{"compound": "CGeSi₂", "space_group": "R3m", "system": "neutral C antisite on the Ge site, 28-atom simulation cell", "method": "LDA", "density of states within about 0.4 eV of the Fermi level [states/eV per atom]": 0.165}
{"compound": "NaCl-type SbSn", "method": "r²SCAN", "density of states within about 0.4 eV of the Fermi level [states/eV per atom]": 0.412}
{"compound": "Pt₄S₂Se₃Te₃", "space_group": "P3m1", "system": "Sb atom occupying a Te lattice site (site 2 of 3), on 1 of 9 sublattice sites", "method": "PBEsol", "density of states within about 0.4 eV of the Fermi level [states/eV per atom]": 0.308}
{"compound": "ordered Zr₀.₅Ti₀.₅Se₂", "space_group": "P2/m", "system": "Bi atom occupying a Se lattice site (next to 2 Ti and 1 Zr), 6.25% Bi-doped, under -1.5% (100) epitaxial strain", "method": "PBE+D3(BJ)", "density of states within about 0.4 eV of the Fermi level [states/eV per atom]": 0.430}